At the r²SCAN+rVV10 level, LiTlPbCl₆ (P3̄1c, No. 163) shows a CBM effective mass of 1.90 m0.
According to DFT (r2SCAN), Ti₂Rh₂BiSb (Pm, No. 6) has a CBM effective mass of 0.85 m0.
At the DFT (r2SCAN) level, CsCO₂N₅ (C2/c, No. 15) shows a CBM effective mass of 34.00 m0.
At the r²SCAN+U level, MgFe(CO₃)₂ (P1̄, No. 2) shows a CBM effective mass of 7.30 m0.
According to DFT (r2SCAN), FrZnF₄ (I4/mcm, No. 140) has a CBM effective mass of 2.20 m0.
At the r²SCAN+U+rVV10 level, CsScCrCl₆ (C2, No. 5) shows a CBM effective mass of 23.00 m0.
According to r²SCAN+rVV10, PbTcO₄F (C2/m, No. 12) has a CBM effective mass of 2.20 m0.
According to r²SCAN+rVV10, La₄O₄ICl₃ (P4mm, No. 99) has a CBM effective mass of 0.96 m0.
According to r²SCAN+rVV10, Tl₂OsCl₄F₂ (C2/m, No. 12) has a CBM effective mass of 14.00 m0.
According to r²SCAN+rVV10, K₃Ac₃US₈ (R3̄m, No. 166) has a CBM effective mass of 31.00 m0.
According to r²SCAN+rVV10, C13H10ClI2N (C2/c) has a CBM effective mass of 1.80 m0.
According to r²SCAN+U, NiAlW₂O₈ (P1, No. 1) has a CBM effective mass of 10.00 m0.